DFT results

When the etch step *AlBr + HBr(g) → *AlBr-Br + H (on 1 N) (HBr splitting its H-Br bond; once the site has reacted with 1 HBr) on clean (10-10) facet of AlN (simulation box with 0.93 nm² in-plane area) is calculated with r2SCAN+rVV10 (remark: other bonds change too; the product isn't quite the equation's), the ZPE correction to ΔE_rxn (product relative to separated reactants) is 0.15 eV.

We ran r2SCAN+rVV10 on the reaction O-Sn(NMe2)3* + OH → O-Sn(NMe2)2(OH)* + NMe2 (ligand's substitution by a radical; following O-H* + Sn(NMe2)4 → O-Sn(NMe2)3* + HNMe2; the grafted Sn is bonded to one O of the surface) on α-cristobalite SiO2(101) with 4.9 single silanols per nm² (1.63 nm² cell) and found that its ZPE(separated products) − ZPE(separated reactants) is 0.00 eV.

When the etch step F2(g) → F (on a further Si) + F (on the site's neighbour Si), with the surface's As-Si and Si-Si parted (the first reaction of F2 near the Si-Si back bond of (*Si)2(*SiF)SiF; doped with As; As in place of a subsurface Si, two bonds from the site) on Si(100)-(2×1), with one F on each dimer atom (1.18 nm² cell) is calculated with r2SCAN+rVV10 (remark: a state is metallic, and so sensitive to the k-mesh; for very heavy doping, and the dopant's effect is uncertain by about 0.1 eV), the ZPE correction to ΔE_rxn (product relative to separated reactants) is 0.06 eV.

We ran r2SCAN+rVV10 on the reaction I* + H* → HI(g) (recombinative desorption) at neighbouring atoms of two dimers in one row (Ge-I and Ge-H) on Si(001)-(2×1):H surface, apart from the reacting sites (slab model with a 2.36 nm² lateral cell) and found that its ΔE_ZPE of the reaction, with the products at infinite separation is -0.08 eV.

When the etch step COF2(g) → COF (on 1 O and 1 Zn) + F (on 2 Zn) (COF2 breaking its C-F bond) on bare wurtzite ZnO(10-10) (1.34 nm² cell) is calculated with r2SCAN+rVV10, the ZPE correction to ΔE_rxn (product relative to separated reactants) is 0.03 eV.

We ran r2SCAN+rVV10 on the etch step F2(g) → F (on 1 O and 1 Zr) + F (on 1 Zr) (F2 breaking its F-F bond) on bare (-111) surface of monoclinic ZrO₂ (simulation box with 1.33 nm² in-plane area) and found that its ZPE correction to ΔE_rxn (product relative to separated reactants) is 0.04 eV.

When the reaction BH3(g) → BH2* + H* (dissociative adsorption; BH2 goes to the C atom and H to the Si atom) at two bonded surface atoms (bare Si and bare C) on 4H-polytype SiC(11-20) otherwise covered by H (slab model with a 1.07 nm² lateral cell) is calculated with r2SCAN+rVV10, the ZPE(product) − ZPE(separated reactants) is 0.15 eV.

We ran r2SCAN+rVV10 on the reaction O-H* + O-Mg(C5H5)* → (O)2Mg* + CpH (later ligand exchange; following O-H* + MgCp2 → O-Mg(C5H5)* + CpH; the grafted Mg is bonded to one O and one OH of the surface) on amorphous InGaZnO₄ with an areal OH density of 6.9 groups/nm² (slab model with a 1.16 nm² lateral cell) (remark: may be largely strain; one patch of a glass that a learned potential made) and found that its ΔE_ZPE of the reaction, with the products at infinite separation is -0.04 eV.

We ran r2SCAN+rVV10 on the reaction O-H* + AlMe3 → O-AlMe2* + CH4 (first ligand exchange) on hydroxylated anatase TiO₂(001), OH_t density = 4.7 nm⁻² (t = terminal) (slab model with a 1.28 nm² lateral cell) (remark: other bonds change too) and found that its ZPE(separated products) − ZPE(separated reactants) is 0.07 eV.

We ran r2SCAN+rVV10 on the etch step *HfBr2 + HBr(g) → *HfBr2-Br + H (on 1 O) (HBr splitting its H-Br bond; once the site has reacted with 2 HBr) on pristine monoclinic HfO₂(001) (periodic surface cell, 1.06 nm² in area) (remark: other bonds change too; the product isn't quite the equation's; the surface is metastable, as it has a lower form) and found that its ZPVE correction to ΔE_rxn (product relative to separated reactants) is 0.15 eV.

We ran r2SCAN+rVV10 on the reaction Al-O + H2O → Al-OH + H-O of one molecule with one Al-O bond in amorphous-phase Al₃O₃N (at one 1.77 Å bond picked for a low product, with the attacked Al bonded to 3 O and 1 N, and the leaving O to 3 Al at angles of 92° and 134° to the bond) (remark: a learned potential made the glass; other bonds change too; the molecule splits at another bond first) and found that its zero-point energy correction to the reaction energy (relative to the free gas and the empty glass) is 0.15 eV.

We ran r2SCAN+rVV10 on the reaction Cl* + H* → HCl(g) (recombinative desorption) at neighbouring atoms of two dimers in one row (Ge-Cl and Ge-H) on 2×1 (001) face of Ge with hydrogen on the spectator sites and one dimer made up of the first atom and one Sn atom (slab model with a 2.56 nm² lateral cell) and found that its ΔE_ZPE of the reaction, with the products at infinite separation is -0.06 eV.